| crystal | symmetry | system | method | remark | result |
|---|---|---|---|---|---|
| IrBiSb | P2$_{1}$/c | $\mathrm{H_{i}}$ | a hydrogen-like model (on r2SCAN's band mass) | a hydrogen-like estimate | donor level below the CBM 0.00 eV; depth ΔE of the deepest defect level from the closer of E$_{c}$ and E$_{v}$ 0.00 eV |
| tetragonal GeS$_{2}$ | I$\bar{4}$2d | $\mathrm{P_{S}}$ | r2SCAN+rVV10, against HSE06's band edges | - | donor level below the CBM 2.91 eV; acceptor CTL w.r.t. VBM 1.85 eV; depth ΔE of the deepest defect level from the closer of E$_{c}$ and E$_{v}$ 1.72 eV; acceptor-related emission peak energy 1.53 eV; classical barrier for nonradiative carrier capture 1.77 eV |
| AgCu2TaTe2S2 | P2 | interstitial H | r2SCAN, against HSE06's band edges | - | donor level below the CBM 1.30 eV; acceptor CTL w.r.t. VBM 1.04 eV; depth ΔE of the deepest defect level from the closer of E$_{c}$ and E$_{v}$ 1.02 eV; formation energy of H_i⁺ at the VBM 1.31 eV |
| K$_{2}$PbO$_{2}$ | P$\bar{1}$ | $\mathrm{N_{O}}$ | r2SCAN, against HSE06's band edges | - | donor level below the CBM 2.29 eV; depth ΔE of the deepest defect level from the closer of E$_{c}$ and E$_{v}$ 1.09 eV; dopant acceptor level above the VBM 1.64 eV |
| chalcopyrite BeSnAs$_{2}$ | - | $\mathrm{H_{i}}$ | r2SCAN, against HSE06's band edges | - | donor level below the CBM 0.41 eV; acceptor CTL w.r.t. VBM 0.92 eV; depth ΔE of the deepest defect level from the closer of E$_{c}$ and E$_{v}$ 0.41 eV; ΔE$_{form}$(H_i, q = +1, E$_{F}$ = E$_{VBM}$) for a H$_{2}$ gas reservoir 1.31 eV |
| CuZn$_{2}$AlS$_{4}$ | Pc | $\mathrm{Sb_{S}}$ | r2SCAN, against HSE06's band edges | - | donor level below the CBM 2.59 eV; E$_{A}$ − E$_{V}$ for Sb 1.55 eV; depth ΔE of the deepest defect level from the closer of E$_{c}$ and E$_{v}$ 1.55 eV |
| Bi$_{2}$Ti$_{2}$O$_{7}$ | Ima2 | $\mathrm{Na_{i}}$ | r2SCAN, against HSE06's band edges | - | donor level below the CBM 0.41 eV; depth ΔE of the deepest defect level from the closer of E$_{c}$ and E$_{v}$ 0.41 eV |
| PbZn$_{8}$Ge$_{3}$O$_{16}$ | P2 | $\mathrm{Li_{Zn}}$ | r2SCAN, against HSE06's band edges | - | donor level below the CBM 2.33 eV; acceptor CTL w.r.t. VBM 0.65 eV; depth ΔE of the deepest defect level from the closer of E$_{c}$ and E$_{v}$ 0.65 eV |
| ZnAlBO4 | Pnma | interstitial F | r2SCAN, against HSE06's band edges | - | donor level below the CBM 5.04 eV; acceptor CTL w.r.t. VBM 1.28 eV; depth ΔE of the deepest defect level from the closer of E$_{c}$ and E$_{v}$ 1.28 eV |
| TlLaS2 | R-3m | P on S's site | r2SCAN+rVV10, against HSE06's band edges | - | donor level below the CBM 2.40 eV; dopant acceptor level above the VBM 0.19 eV; depth ΔE of the deepest defect level from the closer of E$_{c}$ and E$_{v}$ 0.19 eV |
| BaSr5O6 | C2/m | Ag on Sr's site | r2SCAN, against HSE06's band edges | - | donor level below the CBM 3.61 eV; depth ΔE of the deepest defect level from the closer of E$_{c}$ and E$_{v}$ 1.42 eV; E$_{A}$ − E$_{V}$ for Ag 1.42 eV |
| Ba$_{5}$V$_{3}$O$_{12}$F | P6$_{3}$/m | $\mathrm{H_{i}}$ | r2SCAN, against HSE06's band edges | - | donor level below the CBM 1.86 eV; acceptor CTL w.r.t. VBM 3.82 eV; depth ΔE of the deepest defect level from the closer of E$_{c}$ and E$_{v}$ 1.86 eV; ΔE$_{form}$(H_i, q = +1, E$_{F}$ = E$_{VBM}$) for a H$_{2}$ gas reservoir -2.08 eV |
| ZnBe$_{3}$Te$_{4}$ | P$\bar{4}$3m | $\mathrm{H_{i}}$ | r2SCAN, against HSE06's band edges | - | donor level below the CBM 1.94 eV; depth ΔE of the deepest defect level from the closer of E$_{c}$ and E$_{v}$ 0.78 eV; acceptor CTL w.r.t. VBM 0.78 eV; formation energy of H_i⁺ at the VBM 1.48 eV |
| Ga2S3 | Cmc21 | P on S's site | r2SCAN, against HSE06's band edges | - | donor level below the CBM 2.69 eV; acceptor CTL w.r.t. VBM 1.12 eV; depth ΔE of the deepest defect level from the closer of E$_{c}$ and E$_{v}$ 1.12 eV; defect PL peak position 1.61 eV; classical barrier for nonradiative carrier capture 1.05 eV |
| B2AsP | R3m | interstitial H | r2SCAN+rVV10, against HSE06's band edges | - | donor level below the CBM 1.17 eV; acceptor CTL w.r.t. VBM 0.53 eV; depth ΔE of the deepest defect level from the closer of E$_{c}$ and E$_{v}$ 0.53 eV; formation energy of H_i⁺ at the VBM 2.83 eV |
| K$_{2}$MgSbI | P4/nmm | $\mathrm{H_{i}}$ | r2SCAN, against HSE06's band edges | - | donor level below the CBM 0.93 eV; acceptor CTL w.r.t. VBM 0.86 eV; depth ΔE of the deepest defect level from the closer of E$_{c}$ and E$_{v}$ 0.86 eV; ΔE$_{form}$(H_i, q = +1, E$_{F}$ = E$_{VBM}$) for a H$_{2}$ gas reservoir 0.92 eV |
| SnF$_{4}$ | I4/mmm | $\mathrm{Ta_{Sn}}$ | r2SCAN+rVV10, against HSE06's band edges | - | donor level below the CBM 1.33 eV; depth ΔE of the deepest defect level from the closer of E$_{c}$ and E$_{v}$ 1.33 eV |
| In2Ga4Al2SbAs7 | Pm | interstitial H | r2SCAN+rVV10, against HSE06's band edges | - | donor level below the CBM 0.64 eV; acceptor CTL w.r.t. VBM 0.55 eV; depth ΔE of the deepest defect level from the closer of E$_{c}$ and E$_{v}$ 0.55 eV; formation energy of H_i⁺ at the VBM 1.42 eV |
| scheelite-type ZrSiO$_{4}$ | - | $\mathrm{Ag_{i}}$ | r2SCAN, against HSE06's band edges | - | donor level below the CBM 0.55 eV; depth ΔE of the deepest defect level from the closer of E$_{c}$ and E$_{v}$ 1.78 eV; acceptor CTL w.r.t. VBM 5.43 eV |
| Cu$_{2}$CdSnSe$_{2}$S$_{2}$ | C2 | $\mathrm{Ni_{Cu}}$ | r2SCAN, against HSE06's band edges | - | donor level below the CBM 0.22 eV; depth ΔE of the deepest defect level from the closer of E$_{c}$ and E$_{v}$ 0.22 eV; classical barrier for nonradiative carrier capture 0.64 eV; acceptor-related emission peak energy 0.53 eV |
| β-BeO | - | $\mathrm{Na_{i}}$ | r2SCAN, against HSE06's band edges | - | donor level below the CBM 1.95 eV; depth ΔE of the deepest defect level from the closer of E$_{c}$ and E$_{v}$ 1.95 eV |
| Ga$_{3}$MoTe$_{5}$ | P312 | $\mathrm{H_{i}}$ | r2SCAN+rVV10, against HSE06's band edges | - | donor level below the CBM 0.76 eV; acceptor CTL w.r.t. VBM 0.47 eV; depth ΔE of the deepest defect level from the closer of E$_{c}$ and E$_{v}$ 0.47 eV; formation energy of H_i⁺ at the VBM 1.23 eV |
| MgSn$_{2}$S$_{3}$ | Pnma | $\mathrm{In_{Sn}}$ | r2SCAN+rVV10, against HSE06's band edges | - | donor level below the CBM 1.28 eV; acceptor CTL w.r.t. VBM 0.69 eV; depth ΔE of the deepest defect level from the closer of E$_{c}$ and E$_{v}$ 0.69 eV |
| CuBe2AlS4 | Pc | Ni on Cu's site | r2SCAN, against HSE06's band edges | - | donor level below the CBM 2.97 eV; depth ΔE of the deepest defect level from the closer of E$_{c}$ and E$_{v}$ 1.36 eV; acceptor CTL w.r.t. VBM 2.59 eV; classical barrier for nonradiative carrier capture 5.12 eV; acceptor-related emission peak energy 2.33 eV |
| delafossite LaCuO$_{2}$ | - | $\mathrm{N_{O}}$ | r2SCAN, against HSE06's band edges | - | donor level below the CBM 2.93 eV; acceptor CTL w.r.t. VBM 1.72 eV; depth ΔE of the deepest defect level from the closer of E$_{c}$ and E$_{v}$ 1.72 eV; acceptor-related emission peak energy 1.52 eV; classical barrier for nonradiative carrier capture 0.92 eV |
| Tm$_{2}$YSiO$_{5}$N | Cmc2$_{1}$ | $\mathrm{Cu_{i}}$ | r2SCAN, against HSE06's band edges | 4f levels left out | donor level below the CBM 1.62 eV; depth ΔE of the deepest defect level from the closer of E$_{c}$ and E$_{v}$ 1.62 eV; acceptor CTL w.r.t. VBM 4.08 eV |
| NdTmO$_{2}$Te | I4mm | $\mathrm{H_{i}}$ | r2SCAN, against HSE06's band edges | 4f levels left out | donor level below the CBM 1.23 eV; acceptor CTL w.r.t. VBM 0.65 eV; depth ΔE of the deepest defect level from the closer of E$_{c}$ and E$_{v}$ 0.65 eV |
| inverse spinel Mg$_{2}$SnO$_{4}$ | Imma | $\mathrm{Mn_{Sn}}$ | r2SCAN, against HSE06's band edges | - | donor level below the CBM 3.67 eV; acceptor CTL w.r.t. VBM 3.49 eV; depth of the deepest Mn level 0.98 eV |
| CuHgSeBr | Pmma | interstitial H | r2SCAN, against HSE06's band edges | - | donor level below the CBM 1.01 eV; depth ΔE of the deepest defect level from the closer of E$_{c}$ and E$_{v}$ 0.73 eV; acceptor CTL w.r.t. VBM 1.21 eV; formation energy of H_i⁺ at the VBM 0.70 eV |
| Mo2SiSe2S4 | P21/c | interstitial H | r2SCAN+rVV10, against HSE06's band edges | - | donor level below the CBM 0.33 eV; acceptor CTL w.r.t. VBM 1.22 eV; depth ΔE of the deepest defect level from the closer of E$_{c}$ and E$_{v}$ 0.33 eV; formation energy of H_i⁺ at the VBM 0.95 eV |
| La$_{3}$TaSeS$_{6}$ | P6$_{3}$ | $\mathrm{Ca_{La}}$ | r2SCAN, against HSE06's band edges | - | donor level below the CBM 1.84 eV; acceptor CTL w.r.t. VBM 0.54 eV; depth ΔE of the deepest defect level from the closer of E$_{c}$ and E$_{v}$ 0.54 eV; acceptor-related emission peak energy 1.49 eV; classical barrier for nonradiative carrier capture 1.17 eV |
| SrB$_{5}$C$_{2}$N$_{2}$H$_{3}$ | Cmc2$_{1}$ | $\mathrm{Be_{B}}$ | r2SCAN, against HSE06's band edges | - | donor level below the CBM 1.40 eV; acceptor CTL w.r.t. VBM 1.06 eV; depth ΔE of the deepest defect level from the closer of E$_{c}$ and E$_{v}$ 1.06 eV |